At the optB86b-vdW level, rhombohedral Ni1 Rh1 in R3̄m shows a net magnetic moment μ of 0.4 μ_B/atom.
At the DFT (LDA) level, rhombohedral Cd4 Co1 Se5 in R3m (at 2 GPa) shows a net magnetic moment μ of 0.3 μ_B/atom.
At the DFT-PBEsol level, tetragonal Ba1 Bi4 Ca1 Mn2 in P4mm (+2% biaxial strain in the (100) plane) (remark: not the ground state) shows a net magnetic moment μ of 1.0 μ_B/atom.
According to DFT-PBE, rhombohedral As1 Mn2 O6 Sb1 in R3m (+3% biaxial strain in the (0001) plane) has a net magnetic moment μ of 0.8 μ_B/atom.